Calculations on oxygen interstitial defect in amorphous In-Ga-Zn oxide of metal composition In:Ga:Zn = 5:1:6 (at a site where it rests at charge 0 as a peroxide ion, with O bonded to Zn at 2.05 Å, Zn at 2.16 Å, In at 2.22 Å, and O bonded to Zn at 1.94 Å, Zn at 2.24 Å, In at 2.32 Å, Zn at 2.46 Å) with HSE06 (relaxed in HSE06) (remark: a learned potential made the glass; not checked against measurements, and a related check on crystals missed; the RPA puts such levels lower in energy; one site in one model) yield a transition level ε(0/−2) measured down from the CBM of 0.73 eV. With harmonic transition-state theory on rev-vdW-DF2, we obtain for the reaction Ru(acac)2(CO)2* → Ru(acac)(CO)2* + acac* on Ru(0001) (acac: acetylacetonate) (remark: this method missed its lab check on barriers; DFT didn't follow the whole path) a 200 °C forward rate constant, log10(k/s⁻¹) of 5.6, a 300 °C forward rate constant, log10(k/s⁻¹) of 7.0, a 400 °C forward rate constant, log10(k/s⁻¹) of 8.0, a base-10 logarithm of the per-site reverse rate constant in s⁻¹ at 300 °C and unit coverages of -7.0 and a log₁₀ of the surface reaction probability per collision from the gas phase at 300 °C of 0.0. Calculations on tetragonal (P42/nmc) ZrO2 with Al on 6.25% of the cation sites, compensating vacancies on 1.56% of the O sites and uncompensated vacancies on 1.56% of the O sites (stress-free, one quasi-random Zr30Al2O62 cell) with PBEsol (remark: the same calculation in r2SCAN+rVV10 missed its lab check) yield an E − E_Pca2_1 of 9.8 meV per formula unit. With LC-ωPBE-D3(BJ)/SMD//B3LYP-D4, we obtain for the aqueous cleavage of the Ge-Ge bond of GeH3-GeH3 (a cluster model of germanium) by HF2⁻ (with 3 extra water molecules treated explicitly, 1 mol L⁻¹ etchant, direct pathway involving no adduct) (remark: this method missed its lab check) a free energy of the pre-reaction complex with respect to the isolated reactants at 25 °C of 28.9 kJ mol⁻¹, a free energy at 25 °C of the bond-cleaved intermediate with a new group on the centre, relative to the isolated reactants of 166.1 kJ mol⁻¹ and a Gibbs free energy of the product complex relative to the separated reactants at 25 °C of 31.5 kJ mol⁻¹. Calculations on e + ScCl2I → I + ScCl2+ + 2e (dissociative ionization, gas phase) with PBE0-D3(BJ)//ωB97X-D3(BJ) (remark: not checked against measurements) yield a thermodynamic threshold energy at 0 K of 10.78 eV. With PBEsol on HSE06 geometries, we obtain for Al on Si's site next to interstitial Fe in diamond cubic Si [Fd-3m] (charge 0, spin 3/2, about Cs symmetry, nucleus: Si with 3 Si at 2.35 to 2.36 Å, 1 Al at 2.49 Å and 1 Fe at 2.68 Å, 2.68 Å from the atom with the most spin) (remark: the isotropic part lacks core polarization) a ²⁹Si isotropic hyperfine coupling constant of -11.7 MHz and a ²⁹Si anisotropic hyperfine parameter b (with A∥ = a + 2b) of -2.98 MHz. With r2SCAN, we obtain for F at the Σ5 (310)[001] symmetric tilt grain boundary in bcc W (interstitial, 6.3 solute atoms per nm²) (remark: the solute changed the boundary's structure) a minimum F–W separation of 2.23 Å, a fluorine solute charge by Bader partitioning of -0.83 e and a solute-induced expansion normal to the boundary (relative to the clean boundary) of 0.38 Å. Calculations on NBN(ads) → BN(ads) + N(ads) on the Ir(111) surface with rev-vdW-DF2 yield a length of the breaking B-N bond in the transition state of 1.94 Å, a rigid-slab imaginary frequency at the first-order saddle point, given as a positive number of 453 1/cm, a total net Bader charge of the adsorbed species in the TS geometry of -0.91 e and a zero-point energy correction to the forward activation energy of -0.04 eV. Calculations on gold in place of an nickel atom in amorphous Ni50Zr50 (averaged over sites) with PBEsol on r²SCAN geometries (remark: not checked against measurements; a learned potential made the glass; only 2 sites gave a value) yield a formation energy of the substitutional atom, bulk Au and Ni references of -0.05 eV. Calculations on t-HfO2 (P42/nmc) (film constrained in plane to the (111) net of the polar phase, biaxially strained by 0%, in its own energetically favored orientation) with r²SCAN+rVV10 yield an effective coordination number of hafnium of 6.6, a mean bond distance of Hf to its bonded neighbours of 2.138 Å, an effective coordination number of oxygen of 3.3 and a mean bond distance of O to its bonded neighbours of 2.138 Å. Calculations on the gas-phase dissociative electron attachment e⁻ + Co(MeCp)(CO)2 → Co(MeCp)(CO)⁻ + CO with r²SCAN-D4//ωB97X-D3(BJ) (remark: not checked against measurements; the double hybrid and the other functionals disagree) yield a thermodynamic threshold energy at 0 K of 0.99 eV. Calculations on the aqueous cleavage of the Si-O bond of SiF3-OSO2OH (a cluster model of SiO2 in sulfuric acid) by OH⁻ (3 additional explicit H₂O, etchant at 1 mol L⁻¹, associative reaction path) with ωB97M-V/SMD//B3LYP-D4 (remark: this method missed its lab check) yield a free energy of the pre-reaction complex with respect to the isolated reactants at 25 °C of -138.3 kJ mol⁻¹, a Gibbs free energy at 25 °C of adduct intermediate Int1 referenced to the infinitely separated reactants of -166.7 kJ mol⁻¹, a Gibbs free energy change from the isolated reactants to the second transition state (hydrogen transfer) at 25 °C of -153.1 kJ mol⁻¹, a ΔG(IM2) relative to isolated reactants (adduct, T = 25 °C) of -178.1 kJ mol⁻¹, a Gibbs energy ΔG of the Si–O bond-breaking transition state TS3 at 25 °C referenced to infinitely separated reactants of -156.9 kJ mol⁻¹ and a Gibbs free energy of the product complex relative to the separated reactants at 25 °C of -179.4 kJ mol⁻¹. With DD-r²SCAN, we obtain for F on C's site in 4H-SiC [P63mc] (on the hexagonal site of C, net spin 1 μB at charge 0 and 0 μB at charge -1, in a metastable form at charge 0) a configuration coordinate displacement ΔQ for the 0/-1 transition of 1.08 amu^½ Å and a ΔR_max between charge states 0 and -1 of 0.14 Å. With r²SCAN+rVV10 with PBEsol's Born charges and ε∞, we obtain for TiO2 in the rutile structure (fully strained epitaxial (101) film on MoO2, P1 phase, ideal rutile axes, monodomain, T = 0 K, fixed strain) (remark: this method missed its lab check; r2SCAN+rVV10 missed a lab check of how strain shifts anatase's soft mode; undoped rutile TiO2 comes out much too soft) an induced polarization along the film normal at E = 1 MV/cm (softer bias polarity) of 11.17 μC/cm² and a capacitive energy density at 1 MV/cm (E ⊥ film plane, softer bias direction) of 5.62 J/cm³. Calculations on gaseous GeF(OH)2⁻ (singlet, anion of: fluorodihydroxogermanium) with ωB97X-D3(BJ) yield a zero-point energy of 0.767 eV, a lowest normal-mode frequency (harmonic) of 151 1/cm and a highest harmonic frequency ω_max of 3862 1/cm. With LAK on r²SCAN geometries, we obtain for a Zn atom (bonded to 3 O at 1.84 to 2.00 Å) in a-InGaZnO4 at a low density of 4.75 g/cm³ (sample 7, generated by quenching, no defect introduced) (remark: such values missed their lab check; a learned potential made the glass) a ⁶⁷Zn quadrupole coupling constant (C_Q) of 50.9 MHz.